DFT results

| Crystal | Case | Functional | Remark | Result |
|---|---|---|---|---|
| hydrogenated amorphous silicon, with 10% H (modelled as H12Si108) | reaction Si-H + H2S → Si-SH + H2 of one molecule with one Si-H bond, at one 1.49 Å bond picked as typical, with the attacked Si bonded to 1 H and 3 Si, and the leaving H to 1 Si | transition-state theory on r²SCAN+rVV10 | not checked against measurements; a learned potential made the glass; other bonds change too; some cells of the glass have a lower form; no tunnelling or back reaction | log10(r/s⁻¹) for the per-bond rate r at 400 °C and an equilibrium gas pressure of 1 bar -10.1; log10(r/s⁻¹) for the per-bond rate r at 900 °C and an equilibrium gas pressure of 1 bar -3.4 |
| GeSe2 glass | reaction Se-Se + H2S → Se-SH + H-Se of one molecule with one Se-Se bond, at one 2.34 Å bond picked for a low transition state and for a low product, with the attacked Se bonded to 1 Se and 1 Ge, and the leaving Se to 1 Se and 1 Ge at an angle of 101° to the bond | transition-state theory on r²SCAN+rVV10 | not checked against measurements; a learned potential made the glass; other bonds change too; a higher saddle may lie on the way; counted from a lower form of the glass; no tunnelling or back reaction | log10(r/s⁻¹) for the per-bond rate r at 400 °C and an equilibrium gas pressure of 1 bar -1.2; log10(r/s⁻¹) for the per-bond rate r at 900 °C and an equilibrium gas pressure of 1 bar 1.4 |
| amorphous InGaZnO4 | reaction In-O + H2 → In-H + H-O of one molecule with one In-O bond, at one 2.09 Å bond picked for a low transition state, with the attacked In bonded to 5 O, and the leaving O to 1 Zn and 2 In at angles of 93° and 132° to the bond | transition-state theory on r²SCAN+rVV10 | not checked against measurements; a learned potential made the glass; other bonds change too; may be several orders of magnitude too high; the search is unsure in glasses with a metal; reducing the cations instead may be far more favourable; includes a lasting rearrangement of the glass; no tunnelling or back reaction | log10(r/s⁻¹) for the per-bond rate r at 25 °C and an equilibrium gas pressure of 1 bar -3.4 |
| amorphous ZrSiO4 | reaction Zr-O + NH3 → Zr-NH2 + H-O of one molecule with one Zr-O bond, at one 2.19 Å bond picked as typical, with the attacked Zr bonded to 7 O, and the leaving O to 1 Si and 2 Zr at angles of 102° and 105° to the bond | transition-state theory on r²SCAN+rVV10 | not checked against measurements; a learned potential made the glass; other bonds change too; the search is unsure in glasses with a metal; leaves out any barrier to the bond's final parting; includes a lasting rearrangement of the glass; no tunnelling or back reaction | log10(r/s⁻¹) for the per-bond rate r at 400 °C and an equilibrium gas pressure of 1 bar -9.3; log10(r/s⁻¹) for the per-bond rate r at 900 °C and an equilibrium gas pressure of 1 bar -3.3 |